At the transition-state theory on optB88-vdW//r2SCAN+rVV10 level, the reaction MoO2Cl2 → MoO2Cl2* (between the inhibitors) at a full inhibitor layer of hexanethiol (bound by HexSH → C6H13S* + ½ H2; 5.9 per nm²), less one molecule per cell, on bare Mo(110) (1.54 nm² cell, gas at 10 Pa) (remark: not checked against measurements; from a constrained structure, not a true saddle; the adsorbed precursor is ionized, so this holds only at about one per cell; the inhibitors move aside, over an unknown barrier; the reference layer relaxed to a lower form; the top may be a constrained point on the way into the layer; with estimated vibrations) shows a log10 of the rate constant of the reaction from the adsorbed state in s⁻¹ (400 °C) of 7.0.
According to r2SCAN+rVV10, the reaction RuCp2 → C10H9Ru* + H* (by C-H scission; RuCp2 = bis(cyclopentadienyl)ruthenium) on Ru(0001), with a full layer of H in fcc hollows (1.01 nm² cell) has a Bader charge of the reacting Ru atom at the transition state of 0.29 e, a Bader charge of the reacting C atom at the transition state of -0.27 e and a Bader charge of the reacting H atom at the transition state of 0.03 e.
According to optB88-vdW//r2SCAN+rVV10, the reaction [C2H5S]* + Ru(EtCp)2 → EtCp* + [C2H5S]Ru(EtCp) (Ru(EtCp)2 = bis(ethylcyclopentadienyl)ruthenium) at a full inhibitor layer of diethyl sulfide (bound by Et2S → C2H5S* + C2H5*; 2.2 per nm²) on bare TiN(100) (1.78 nm² cell) (remark: not checked against measurements) has a reaction energy (from the separated reactants to the adsorbed products) of 0.50 eV.
At the rev-vdW-DF2//r2SCAN+rVV10 level, the reaction [C4H9S]* + Y(MeCp)3 → MeCp* + [C4H9S]Y(MeCp)2 (Y(MeCp)3 = tris(methylcyclopentadienyl)yttrium) at a full inhibitor layer of butanethiol (bound by BuSH + OH* → C4H9S* + H2O; 3.3 per nm²) on amorphous HfO2 with 6.7 OH/nm² (in-plane cell area 1.19 nm²) (remark: not checked against measurements; one patch of a glass that a learned potential made) shows a reaction energy (from the separated reactants to the separated products) of 1.21 eV.
According to r2SCAN+rVV10, H2 adsorbed on amorphous MoO3 with 4.1 OH per nm² (a model of molybdenum's native oxide), carrying the product of O-H* + Ru(dmpd)2 → O-Ru(dmpd)* + Hdmpd (1.46 nm² cell) (remark: one patch of a glass that a learned potential made; the precursor's own reaction is doubtful) has a change in the cell's dipole moment on adsorption (positive if its positive end points outward) of 0.00 e Å, a zero-point correction to the adsorption energy of 0.08 eV and a harmonic entropy of adsorption (250 °C, 1 bar) of -86 J/(mol K).
At the transition-state theory on HSE06-D3(BJ)//r2SCAN+rVV10 level, the reaction O-H* + HfCl4 → O-HfCl3* + HCl at a full inhibitor layer of (dimethylamino)trimethylsilane (bound by SiMe3(NMe2) + H* → SiC3H9* + C2H7N; 2.8 per nm²) on (0001) facet of wurtzite-type ZnO bearing 5.6 bridging hydroxyl (OH) groups per square nanometer (1.44 nm² slab cell, gas phase at 10 Pa) (remark: not checked against measurements; a surface atom is drawn up, over an unknown barrier; from a constrained structure, not a true saddle; other bonds change too; the polar slab has an unscreened field; the top may be a constrained point on the way into the layer; with estimated vibrations) shows a log10 of the net rate per site in s⁻¹, ignoring competing reactions (150 °C) of -3.2, a log10 of the net rate per site in s⁻¹, ignoring competing reactions (250 °C) of -2.7 and a log10 of the net rate per site in s⁻¹, ignoring competing reactions (350 °C) of -2.3.
At the r2SCAN+rVV10 level, the reaction Mo(NtBu)2(NMe2)* + H2 → MoH(NtBu)2* + HNMe2 on amorphous WO3 with 4.1 OH per nm² (a model of tungsten's native oxide), carrying the product of O-H* + Mo(NtBu)2(NMe2)2 → O-Mo(NtBu)2(NMe2)* + HNMe2 (1.46 nm² cell) (remark: one patch of a glass that a learned potential made; the precursor's own reaction is doubtful) shows a length of the new Mo-H bond in the product of 1.72 Å.
According to r2SCAN+rVV10, tricarbonyl(trimethylenemethane)ruthenium adsorbed on a full inhibitor layer of (dimethylamino)trimethylsilane (bound by SiMe3(NMe2) → SiC5H14N* + ½ H2; 2.0 per nm²) on bare Cu(100) (1.01 nm² cell) (remark: not checked against measurements) has a molecular adsorption energy (negative if bound) of -0.58 eV.